First-principles data

compound; space group; system; theory; remark; result
tetragonal Mg2Ti2Ir2InAl; #115; (001) in-plane biaxial strain of -1%; HSE06; -; "computed direct band gap 1.523 eV; median optical excitation energy 3.494 eV; strain energy E_s 0.965 meV atom⁻¹; avg. in-plane stress (+ = tension) -1.478 GPa"
monoclinic Ni2VPO7; #8; parallel spins; HSE06; -; maximum local spin moment 1.739 μB
hexagonal HfPdNiAl; #187; -; LDA; -; "electronic density of states near the Fermi level (within about 0.2 eV) 0.597 states/eV per atom; energy per atom referenced to the P-3m1 structure 14.25 meV atom⁻¹"
orthorhombic InAlN2; #26; -; r²SCAN; -; "isotropic aggregate V_P 7.222 km/s; transverse sound velocity v_t of the polycrystalline aggregate 3.949 km/s; θ_D from elastic constants 560.8 K"
monoclinic Au4Ni3; #8; -; r²SCAN; -; magnetic moment per atom 0.25 μB/atom
tetragonal Sc5Co4Sn; #123; -; HSE06; doubtful: it relaxed to a cell whose proportions differ from the given one's by over 8%; volume 17.7 Å^3/atom
monoclinic InSbSe2; #12; -; HSE06; -; "a 17.40 Å; b-axis lattice constant 4.062 Å; unit-cell parameter c 6.899 Å; mass density 5.380 g/cm^3; average nearest-neighbour interatomic distance 2.658 Å; conventional unit-cell parameter β 92.78 °"
orthorhombic Ti3Ni4Ge2Si2; #71; (001) in-plane biaxial strain of -1%; SevenNet-0 (machine-learned potential); -; "strain energy E_s 2.205 meV atom⁻¹; avg. in-plane stress (+ = tension) -2.689 GPa"
InAlBAs3; P3m1; P3m1 order with 50% unlike pairs; PET-MAD-S 1.6 (machine-learned potential); -; formation energy -0.13 eV per atom
CdZn4Se2Te3; C2/m; at 1.5 GPa; PBEsol; -; electronic density of states near the Fermi level (within about 0.2 eV) 0.306 states/eV per atom
MoZn5; P-62m; -; optB88-vdW; -; electronic density of states near the Fermi level (within about 0.2 eV) 0.490 states/eV per atom
cubic MnIn12; #204; at 1 gigapascals; r²SCAN; -; "a 8.609 Å; mass density 7.458 g/cm^3; average nearest-neighbour interatomic distance 3.102 Å; minimum distance from In to its nearest neighbors 3.102 Å; largest In–ligand distance in the first coordination shell 3.286 Å; (V − V_0)/V_0 -2.194 %"
orthorhombic GeClF3; #36; at 4 gigapascals; r2SCAN+D3(BJ); -; volume 15.1 Å^3/atom
Ba2MgF6; I4/mmm; +0.75% shear strain between [001] and [100]; PBEsol; -; "strain energy E_s 0.094 meV atom⁻¹; τ 0.274 GPa"
triclinic C7H5Br2NO2; #2; uniaxial strain ∥ [010]: -1%; M05-2X; -; computed energy band gap 6.40 eV
tetragonal Sc6AlGaO; #131; -; SCAN; doubtful: it includes the strain energy of another functional's geometry; formation energy -1.02 eV per atom